First-principles data

We ran DD-PBE0 on HSE06 geometries on the Ta$_{\mathrm{Al}}$ defect in AlN (charge -1, spin 3/2, about Cs symmetry, nucleus: Al with 4 N at 1.85 to 1.92 Å, 2.93 Å from the atom with the most spin, mean of 2 alike) (remark: sensitive to the k-mesh; the isotropic part lacks core polarization) and found that its isotropic ²⁷Al hyperfine coupling a is 7.53 MHz and its axial ²⁷Al hyperfine coupling b (A∥ = a + 2b) is -0.35 MHz.